Computed values

Calculations on tetragonal NaPoSe$_2$ (space group No. 141) with EV93 yield a computed band gap of 0.00 eV.
Calculations on the (001) face of orthorhombic NbRuP (space group No. 62) (thickness t = 3.6 Å) with HSEsol yield a computed band gap of 0.00 eV.
Calculations on the (001) face of tetragonal Ni$_4$Cu$_4$Zn (space group No. 139) (thickness t = 5.3 Å) with vdW-DF3-opt1 yield a computed band gap of 0.00 eV.
With HSE12s, we obtain for the (10$\bar{1}$0) face of rhombohedral In$_5$Bi (space group No. 155) (thickness t = 6.6 Å) a computed band gap of 0.00 eV.